DFT results

chalcopyrite CuGaSe2 in I-42d was studied in r2SCAN meta-GGA, where its density equals 5.54 g cm⁻³, its decomposition energy ΔE_d (compound minus competing phases) equals -42 meV per atom and its E_coh equals 3.52 eV per atom. Experiment gives it a density of 5.57 g/cm³ (chalcopyrite, 298 K) and a cohesive energy of 3.456 eV per atom (heat of atomization).
HgSnF6 in R-3, rhombohedral was studied in r2SCAN+rVV10, where its density equals 6.20 g cm⁻³, its decomposition energy ΔE_d (compound minus competing phases) equals -23 meV per atom and its E_coh equals 3.52 eV per atom.
Within r2SCAN meta-GGA, Sm2Pt3Ge5 in Ibam, orthorhombic is found to have a density of 10.98 g cm⁻³, a decomposition energy ΔE_d (compound minus competing phases) of 20 meV per atom and a total DOS at the Fermi energy of 0.25 per eV per atom.
Fe8PtGa7Te8O48 in P312, trigonal was studied in HSE06 hybrid DFT, where its density equals 6.33 g cm⁻³ and its decomposition energy ΔE_d (compound minus competing phases) equals 77 meV per atom.